crystal	symmetry	system	experimental value	theory	Debye temperature Θ_D from the average sound velocity [K]
ZrGaAl2	P4/mmm, #123	-	-	LDA	435.7
BaCaPb	P4/nmm, #129	-	-	HISS	173.6
In3Al2P3Sb2	Imm2, #44	-	-	PET-OMat-S (machine-learned potential)	275.1
Al5Ga3Sb4As4	Cm, #8	-	-	PET-MAD-S 1.6 (machine-learned potential)	298.1
orthorhombic neptunium	-	-	Debye temperature = 163 K (298 K, calorimetric)	PBEsol	301.8
TiRhPtCu	Pmmm, #47	-	-	HSE06	403.7
C4H14F2CoN2O6	P21/c	-	-	PBEsol	367.2
Mo4V5CrCo2	C2/m, #12	-	-	r2SCAN	431.0
LiAg2PS4	I-42m, #121	-	-	PBEsol	236.7
Nb2Au	C2/m, #12	-	-	r2SCAN	269.2
Zn4MnSe4Te	I-4, #82	-	-	PBEsol	244.2
TaAg	P4/mmm	-	-	HSE12s	242.1
CrCo2	Cmcm, #63	-	-	PBEsol	629.5
PuTl3	Pm-3m	-	-	LDA	168.7
IrSb	P63mc, #186	-	-	PET-MAD-S 1.6 (machine-learned potential)	76.86
Ca3STe2	P-3m1, #164	-	-	r2SCAN	298.9
CaRhO6Br	P312, #149	on the lattice of SrRhO6Br	-	PBEsol	424.4
Hf3Ga3Al2	Pmmm	-	-	HSEsol	372.1
In2GaBP4	I-42m, #121	-	-	r2SCAN	414.7
Ta2Nb3Hg	Cmmm, #65	-	-	HSE06	256.2
La4ScGa3O12	P-1, #2	-	-	r2SCAN	516.1
VMo5	Cmmm	-	-	r2SCAN	469.8
K3SiTe3	C2/m	-	-	r2SCAN	168.7
titanium monosulphide (TiS)	P63/mmc, #194	-	-	r2SCAN	605.1